DFT results

According to PBE+D3, Cd2Hg2S3Te [P3m1] (remark: without LO-TO splitting) has an ω_max(Γ) of 281 cm-1.